Simulation summary

Task: estimate the ωB97X-D3(BJ) result for the gas-phase oxidative addition Rh(EtCp)(CO) + HF → RhH(EtCp)F(CO).
Answer: r(F···H) in the product (cleaved bond) 2.42 Å, Mayer bond order between the formerly bonded F and H atoms in the product 0.00, distance between the newly bonded Rh and F atoms in the product 1.98 Å, Mayer bond order (MBO) of the newly formed Rh–F bond in the product 0.65, distance between the newly bonded Rh and H atoms in the product 1.54 Å and Mayer bond order (MBO) of the newly formed Rh–H bond in the product 0.86

Q: What does ωB97X-D3(BJ) give for F + SiH₃N(CH₃)₂ → HF + SiH₃N(CH₂)(CH₃) (abstraction, gas phase)?
A: The F–H internuclear separation for the new bond in the second-listed product is 0.93 Å, the Mayer bond order of the second product's new fluorine–hydrogen bond is 0.97 and the q(F) (Hirshfeld, second product) is -0.22 e.

Task: estimate the ωB97X-D3(BJ) result for the reactant complex of the gas-phase oxidative addition Pt(CH3)2(cod) + HF → PtH(CH3)2(cod)F (singlet; cod: 1,5-cyclooctadiene).
Answer: scissile F–H bond distance 0.95 Å, Mayer bond order (MBO) of the F–H bond cleaved during the reaction 0.85, Pt–F distance (bond formed in the reaction) 3.19 Å, Mayer bond order for the platinum–fluorine bond established in the course of the reaction 0.08, Pt–H distance (bond formed in the reaction) 2.28 Å and Mayer bond order for the platinum–hydrogen bond established in the course of the reaction 0.07

Task: estimate the ωB97X-D3(BJ) result for the transition state of the gas-phase oxidative addition Ru(cymene) + HF → RuH(cymene)F (triplet path; cymene: p-cymene).
Answer: breaking F–H bond length 1.32 Å, F-H Mayer bond order (breaking bond) 0.32, length of the forming Ru–F bond 2.15 Å, forming-bond Ru-F Mayer BO 0.39, length of the forming Ru–H bond 1.63 Å and forming-bond Ru-H Mayer BO 0.60

Task: estimate the ωB97X-D3(BJ) result for the reactant complex of the gas-phase oxidative addition Ru(C2H5)Cp(CO) + HF → RuH(C2H5)CpF(CO) (singlet).
Answer: scissile F–H bond distance 0.95 Å, Mayer bond order (MBO) of the F–H bond cleaved during the reaction 0.89, Ru–F distance (bond formed in the reaction) 3.33 Å, Mayer bond order for the ruthenium–fluorine bond established in the course of the reaction 0.00, Ru–H distance (bond formed in the reaction) 2.40 Å and Mayer bond order for the ruthenium–hydrogen bond established in the course of the reaction 0.05